Computed values

crystal & symmetry & case & theory & remark & result \\
\hline
Co substituting for Ni at the (111) twin boundary in MnP-type NiSi & - & substituting on the most open Ni site, one solute atom per 1.14 nm² & DFT-r2SCAN & not checked against measurements & E_seg vs. substitutional solute in bulk NiSi (E_seg < 0: segregation favored) 0.25 eV \\
one additional F atom incorporated in an amorphous Ta36Si14N50 matrix & - & in one cell, at the highest saddle of the easiest endless path, with nearby atoms Ta 2.05, Si 2.09, Ta 2.09, N 2.27, N 2.31, Ta 2.55 Å away, without zero-point energy & DFT-r2SCAN & not checked against measurements; a most stable site has a host atom moved to another place, and a lower one may have been missed; for H in metallic glasses such barriers are mostly above the measured ones; a learned potential made the glass & diffusion activation energy 3.03 eV \\
the reaction CHCHO* → CHCO* + H* on Ir(100) & - & - & optB88-vdW//rev-vdW-DF2 & not checked against measurements & surface reaction energy ΔE, each adsorbate in its own cell -0.16 eV \\
non-crystalline In–Ga–Zn oxide with [In]:[Ga]:[Zn] = 1:3:2 & - & O atom (of those within 4 Å) whose 1s level changes most at interstitial H (charge -1) & r2SCAN ΔSCF & not checked against measurements; a learned potential made the glass; without the cell's charged background, about 0.2 eV higher per unit of positive charge; some sites aren't minima in HSE06; some sites include a lasting rearrangement of the glass; most sites probably have a lower form & mean shift in O 1s core-electron binding energy (ΔCEBE) across the 6 sites whose first coordination shell is 1 In, 1 Ga and 1 Zn, measured from the O average in the defect-free film -0.73 eV; mean shift in O 1s core-electron binding energy (ΔCEBE) across the 4 sites whose first coordination shell is 1 In, 1 Ga and 2 Zn, measured from the O average in the defect-free film -0.48 eV \\
3C-CSi & - & complex of B at the Si position and B at the Si position, 3C polytype, charge 0, Cs symmetry, local vibrational mode: the 3rd highest of 4, mostly of atoms other than the defect's B and B, in a phonon gap & RPBE at r2SCAN's lattice & its lab check passed, but had no case like this & harmonic vibrational frequency 679 cm⁻¹ \\
α-cristobalite SiO2(101) with 4.9 single silanols per nm² & - & reaction O-Co(C5H5)* + iPrOH → O-Co(OiPr)* + CpH (co-reactant's ligand exchange; following O-H* + CoCp2 → O-Co(C5H5)* + CpH; the grafted Co is bonded to one O and one OH of the surface), 1.63 nm² cell & r2SCAN+rVV10 & the reference surface isn't in its lowest form; the reference surface relaxed to a lower form & zero-point energy correction to the activation energy from the adsorbed state -0.13 eV; difference in zero-point energy between the transition state and the separated reactants -0.10 eV; zero-point vibrational contribution to ΔE_ads in the pre-reaction state 0.03 eV \\
a-Ga-Zn-O (cation ratio Ga:Zn = 5:1) & - & O atom (of a hydroxyl; neighbours Ga at 1.86 Å (which has 4 O), Ga at 2.04 Å (5 O); H at 1.007 Å; 1.01 Å from the defect) at interstitial H (charge +1; as a hydroxyl; nearest metals Ga at 2.3 Å, Ga at 2.5 Å, Zn at 2.6 Å, Ga at 2.6 Å and Zn at 3.1 Å) & r2SCAN ΔSCF & a learned potential made the glass; without the cell's charged background, about 0.2 eV higher per unit of positive charge & XPS chemical shift ΔE_b of the O 1s level relative to its mean in the defect-free film 0.91 eV \\
2H-CdSe (P6₃mc) doped with Al at 6.25% of the Cd sites (1.1×10²¹ Al per cm³) & - & periodically repeated neutral impurity, at the pure host's r2SCAN+rVV10 lattice constants, SOC not included & LAK on r2SCAN geometries & not checked against measurements & ΔE_V on doping (host-core aligned) -0.061 eV; valence-band-edge spectral weight after doping 83 %; Al-projected weight of the valence-band edge 0.1 %; CBM energy of the doped crystal relative to the pristine CBM, after alignment at the host cores -0.149 eV; spectral weight P_Km(k) of the conduction band edge state 96 %; proportion of the CBM wavefunction residing on Al 4.4 % \\
diamond (C) & - & Be-vacancy complex, charge -2, spin 1, about C3v symmetry, nucleus: C with 3 C at 1.51 to 1.52 Å, with the most spin, mean of 3 alike & DFT-HSE06 & - & ¹³C isotropic hyperfine parameter a_iso 131 MHz; anisotropic ¹³C HFC A_aniso (A∥ = A_iso + 2A_aniso) 26.2 MHz; N↑ − N↓ in the atom's Voronoi cell 0.488 electrons; site-projected net spin of s character (PAW sphere) 0.044 electrons; p-orbital spin population in the atom's PAW sphere 0.289 electrons \\
non-crystalline In–Ga–Zn oxide with [In]:[Ga]:[Zn] = 1:4:1 & - & O atom (bonded to 1 In and 2 Ga; 3.38 Å from the defect) at an O vacancy (charge 0; the missing O was bonded to 3 In and 1 Ga; nearest metals Ga at 1.6 Å, In at 1.8 Å, In at 2.6 Å, In at 2.7 Å and Ga at 3.2 Å) & LAK on r2SCAN geometries & such values missed their lab check; a learned potential made the glass & ¹⁷O QCC (C_Q) 6.14 MHz \\
second transition state in the aqueous oxidation of the Ge-Si bond of GeH3-SiH3 (a cluster model of SiGe) by H2O2 with HF & - & 3 further explicit waters, etchant at 1 mol/L, its parts already together, multistep oxidation; at this point: Ge-O forms, Ge-Si breaks, O-O breaks and 2 H transfers & ωB97M-V/SMD//B3LYP-D4 & - & Ge–Si(leaving group) Wiberg bond index 0.74; IAO atomic charge at the Ge centre 0.16 e; net atomic charge of the leaving Si from IAO population analysis 0.66 e; forming-bond Ge–O Wiberg index 0.15 \\
rutile (O2Ti) & - & complex of the H interstitial and Ga at the Ti position, charge -1, spin 1/2, about C1 symmetry, nucleus: O with 3 Ti at 1.86 to 2.04 Å, 2.04 Å from the atom with the most spin & DFT-HSE06 & the sign means little, as η is near 1 & e²qQ/h for ¹⁷O 1.38 MHz; η 0.91 \\
clean (100)-oriented TiN surface & - & surface Ti atom (bonded to 5 N, and to N of the adsorbate; 0.1 Å below the adsorbate-free surface's top heavy atom) beside intact adsorbed HNEtMe, surface coverage 0.86 nm⁻² & r2SCAN on r2SCAN+rVV10 geometries & - & ground-state Bader charge of Ti 1.86 e; Bader charge of Ti with the core hole (hole charge included) 1.48 e \\
amorphous Si3N4 surface terminated with 4.3 NH2 and 4.3 NH per nm² & - & etch step (*N)2(*NH)Si(NH2) + HCl(g) → (*N)2(*NH)SiCl + NH3(g) (HCl replacing NH2), initial coordination shell of the reacting Si: 4 N at 1.71, 1.71, 1.81 and 1.85 Å, scissile bond 1.71 Å, supercell area 1.16 nm² & HSE06-D3(BJ)//r2SCAN+rVV10 & r2SCAN+rVV10 missed its lab check on barriers; a higher saddle may lie on the way; its edge-sharing tetrahedra may be unusually reactive; one patch of a glass that a learned potential made; one site of one small amorphous model; the saddle covers only a later part of the step; the saddle covers only part of the step; the surface is metastable, as it has a lower form & reverse barrier height measured from the adsorbed product state 1.33 eV \\
NTa2 & P-31m & P interstitial, most stable site, P replaces N and kicks it off its lattice site, P bonded to 6 Ta, displaced N off-lattice, P referenced to P2 gas & PBEsol on rescaled r2SCAN geometries & not checked against measurements; the lowest interstitial has a host atom off its site, which may take a high barrier to reach; in the undisturbed crystal it would dissolve less, bind to vacancies more strongly and perhaps move faster & energy of solution ΔE_sol (ZPE not included) 1.13 eV; heat of solution with the ZPE correction calculated in r2SCAN 1.20 eV \\
zincite (OZn) & - & complex of a Zn vacancy and Al at the Zn position, charge -1, C1 symmetry, local vibrational mode: the 5th highest of 7 found about its light atoms, in a phonon gap & DFT-r2SCAN & the defect has a further local mode, which wasn't calculated & normalized kinetic energy distribution (KED) weight in the mode for a neighboring O atom 1.73 Å away from the defect's Al 0.22; normalized kinetic energy distribution (KED) weight in the mode for a neighboring O atom 1.80 Å away from the defect's Al 0.16; fractional contribution of the defect's aluminum atom to the kinetic energy of the mode 0.14; normalized kinetic energy distribution (KED) weight in the mode for a neighboring O atom 1.79 Å away from the defect's Al 0.10; fraction of the mode's kinetic energy on a nearby Zn atom (larger contribution of 2 such atoms) 0.09; fraction of the mode's kinetic energy on a nearby Zn atom (smaller contribution of 2 such atoms) 0.07 \\
gas-phase ligand metathesis Ni(acac)2 + SiH2I2 → Ni(acac)I + SiH2IOC(CH3)(CHC(CH3)(O)) & - & acac: acetylacetonate & ωB97M-V//ωB97X-D3(BJ) & not checked against measurements; the saddle lies below the separated products; a ground state's spin is unsure & H(TS) − H(separated reactants) at 298 K on the triplet (S = 1) surface 3.1 kJ/mol \\
splitting of CCHCHC(O)CCHCHC* into co-products CCHCHCCO* and CHCHC* on the (111) face of platinum & - & - & optB88-vdW//rev-vdW-DF2 & the same calculation in rev-vdW-DF2 missed its lab check & reaction barrier measured from the adsorbed reactant 1.05 eV \\
gas-phase dissociative ionization e⁻ + BMe(NMe2) → BMe + NMe2⁺ (rearranged) + 2 e⁻ & - & - & ωB97M-V//ωB97X-D3(BJ) & not checked against measurements & E_th (thermochemical, 0 K) 9.77 eV \\
diamond cubic Si & - & complex of substitutional Te and substitutional C, charge +1, spin 1/2, about C3v symmetry, nucleus: Si with 4 Si at 2.36 Å, 9.24 Å from the atom with the most spin, mean of 3 alike & PBEsol on HSE06 geometries & sensitive to the k-mesh & N↑ − N↓ in the atom's Voronoi cell 0.004 electrons \\
the reaction CH3CH(CH3)NC(CH3)NC(CH3)CH3* → CH3CH(CH3)NC(CH3)N* + CH3CCH3* on Al/Cu-terminated θ-CuAl2(101) & - & - & harmonic transition-state theory on r2SCAN+rVV10//rev-vdW-DF2 & the same calculation in rev-vdW-DF2 missed its lab check on barriers & decadic logarithm of the forward rate coefficient in s⁻¹ at 200 °C 5.2; decadic logarithm of the forward rate coefficient in s⁻¹ at 300 °C 6.8; decadic logarithm of the forward rate coefficient in s⁻¹ at 400 °C 7.9; log10 of the reverse rate coefficient in s⁻¹ per surface site at 300 °C, for unit coverages of the reacting species 3.3; common logarithm of the reaction probability per molecule striking the surface from the gas at 300 °C 0.0 \\
hydroxylated α-Al2O3(0001) with 15.3 bridging OH per nm² & - & reaction O-H* + SnMe(NMe2)3 → O-SnMe(NMe2)2* + HNMe2 (first ligand exchange), simulation cell of area 1.37 nm² & HSE06-D3(BJ)//r2SCAN+rVV10 & not checked against measurements; includes a rearrangement after desorption; other bonds change too & energy required to desorb the gaseous product -1.02 eV \\
bond-breaking step that turns adsorbed CH3C(CH3)CH3 into adsorbed CH3C(CH2)CH3 plus hydrogen adatom on Al/Ru-terminated RuAl(110) & - & - & RPBE//rev-vdW-DF2 & not checked against measurements & surface reaction energy ΔE, each adsorbate in its own cell -0.79 eV \\
6-layer stack of BN in Ab Bc Ca Bc Ca Ab stacking & - & stacking written from the bottom layer up, anion sites capitalized & r2SCAN+rVV10 & - & lattice parameter fixed to that of the isolated monolayer 2.498 Å; change in electrostatic potential from the bottom vacuum to the top vacuum 363.5 mV; out-of-plane 2D polarisation (positive upwards) 3.218 pC/m \\